Simulation summary

compound & case & functional & remark & result \\
\hline
clean Ru(0001) surface & Co atom (bonded to 3 C and N, and to 2 Ru of the surface) of intact adsorbed Co(CO)3(NO), adsorbate coverage of 0.99 per nm² & r²SCAN+rVV10 & partly dissociated, with a bond stretched by over 18% & smallest bond length d(Co–C) 1.75 Å; longest Co–C bond length 1.87 Å; bond distance R(Co–N) 1.96 Å; minimum Co–Ru bond distance to the substrate 2.47 Å; longest Co–Ru(surf) bond length 2.58 Å; z − z(top heavy atom of the adsorbate-free surface) 2.1 Å \\
bare Ge(100), with buckled dimers (p(2×2)) & Co atom (bonded to 5 C and Co) of intact adsorbed dicobalt hexacarbonyl tert-butylacetylene, coverage 0.78 per nm² & r²SCAN+rVV10 & partly dissociated, with a bond stretched by over 18% & smallest bond length d(Co–C) 1.76 Å; longest Co–C bond length 2.03 Å; length of the Co–Co bond 2.49 Å; z − z(top heavy atom of the adsorbate-free surface) 3.3 Å \\